Calculated properties

According to DFT (r2SCAN), Hf2ReN2 [I4/mmm] has an energy of formation of -1.40 eV/atom.
At the r²SCAN+rVV10 level, Ga1 Tb3 Te2 [C2/m, No. 12] shows an energy of formation of -1.35 eV/atom.
According to DFT (r2SCAN), Al1 C1 Nb3 [Pm-3m, No. 221] has an energy of formation of -0.23 eV/atom.
At the hybrid DFT (HSE06) level, Cs2 P2 Sn1 [Ibam, No. 72] shows an energy of formation of -0.43 eV/atom.
According to DFT (r2SCAN), Cu5 Pd4 Si1 [P-1, No. 2] has an energy of formation of -0.25 eV/atom.
According to r²SCAN+rVV10, Cu1 In2 P1 S2 [I-4m2, No. 119] has an energy of formation of -0.52 eV/atom.
According to DFT (r2SCAN), Os1 Ti5 [Cmmm, No. 65] has an energy of formation of -0.27 eV/atom.
According to DFT (r2SCAN), Ce1 La1 Ni1 Pt1 [Amm2, No. 38] has an energy of formation of -0.74 eV/atom.
According to DFT (r2SCAN), Sr2PdAl3 [Cm] has an energy of formation of -0.48 eV/atom.
At the r²SCAN0 level, F48 Ga7 Rh8 Ti1 [R-3, No. 148] shows an energy of formation of -2.58 eV/atom.
At the DFT (r2SCAN) level, thallium gallium selenide (TlGaSe2) [I4/mcm, No. 140] shows an energy of formation of -0.14 eV/atom.
According to r²SCAN+rVV10, orthorhombic calcium metastannate has an energy of formation of -2.58 eV/atom.
At the DFT (r2SCAN) level, bilayer ruthenate Ca3Ru2O7 shows an energy of formation of -2.26 eV/atom.
According to r²SCAN+rVV10, As4 La5 Te1 [Immm, No. 71] has an energy of formation of -1.86 eV/atom.
According to r²SCAN+rVV10, Au2SiTeS2 [Fmmm] has an energy of formation of -0.16 eV/atom.
At the optB86b-vdW level, Al16 Bi1 O48 Sb15 [R3, No. 146] shows an energy of formation of -2.31 eV/atom.